Computed values

At the DFT (PBEsol) level, tetragonal Pd5CoFe2 (P4/mmm, No. 123) (+1.5% equibiaxial strain in (100), other strain components zero) shows a magnetic moment per atom of 1.2 μB per atom.
According to DFT-LDA, orthorhombic Pt2Fe5Ru (Cmmm, No. 65) has a magnetic moment per atom of 1.6 μB per atom.